Computed values

With DFT-r2SCAN, we obtain for MgHg4Se5 (space group I-4) an energy of formation of -0.49 eV/atom.
Calculations on Pb₆SeTe₅ (space group C2/m, #12) with DFT-r2SCAN yield an energy of formation of -0.53 eV/atom.
With PET-MAD-S 1.6 (machine-learned potential), we obtain for Au₂GeHgTe₄ (space group I4̄2m, #121) an energy of formation of -0.06 eV/atom.
With DFT-PBEsol, we obtain for Ga₂NiSe₄ (space group I4̄, #82) an energy of formation of -0.39 eV/atom.
Calculations on Ag₂PbSe₂ (space group I4/mmm, #139) with DFT (LDA) yield an energy of formation of -0.15 eV/atom.
Calculations on PtTiY (space group P4/nmm, #129) with PET-OMat-S (machine-learned potential) yield an energy of formation of -0.84 eV/atom.
Calculations on TiNbCAs (space group P-6m2) with DFT-PBEsol yield an energy of formation of -0.90 eV/atom.
With DFT-HSE06, we obtain for rock-salt CHf (remark: doubtful: it includes the strain energy of another functional's geometry) an energy of formation of -1.10 eV/atom. In experiments on it, the formation enthalpy is -227 kJ/mol (298 K, combustion calorimetry).
With DFT-PBEsol, we obtain for ordered Ga₀.₄Al₀.₆P₀.₆As₀.₄ (space group Imm2, #44) an energy of formation of -0.45 eV/atom.
With DFT-r2SCAN, we obtain for In2Al3GaP6 (space group P1) an energy of formation of -0.58 eV/atom.
With DFT-HSE06, we obtain for Al3W2Mo (space group P2/m) an energy of formation of 0.03 eV/atom.
With DFT-r2SCAN, we obtain for Al₃NP₂ (space group P6₃mc, #186) an energy of formation of -0.72 eV/atom.